DFT results

When the reaction Cl(g) → Cl(surface) on initially bare Pd(110), after adsorbing 9.3 Cl per nm² (0.86 nm² cell) is calculated with rev-vdW-DF2//r2SCAN+rVV10 (remark: r2SCAN+rVV10 missed its lab check; a rebuilt layer, which a real surface needn't reach; its electronic state is in doubt; r2SCAN+rVV10's magnetism here may be an artefact), the coverage-averaged reaction energy, 0 → this coverage is -2.95 eV.
We ran r2SCAN+rVV10 on single Cs atom on defective monolayer h-BN (free-standing, 4-atom vacancy: one B and its three first neighbours) (transition state for permeation through the layer) and found that its distortion energy of the sheet is 1.70 eV.
When TaNiB2 (space group Pnma) (r2SCAN structure, axes b < a < c) is calculated with HSE, the areal ballistic conductance for transport normal to the (111) plane is 0.356 ×10¹⁵ S/m².
We ran r2SCAN+rVV10 on an inhibitor layer of butylamine (bound by BuNH2 → C4H11N*) on NH2/NH-terminated amorphous Si3N4 (4.3 NH2/nm², 4.3 NH/nm²) (1.16 nm² supercell) (remark: this method missed its lab check on layers' densities and losses; one patch of a glass that a learned potential made; sensitive to the site; the slab has a lower form) and found that its ΔE per molecule added, θ = 0 → 0.9 nm⁻² is -1.02 eV.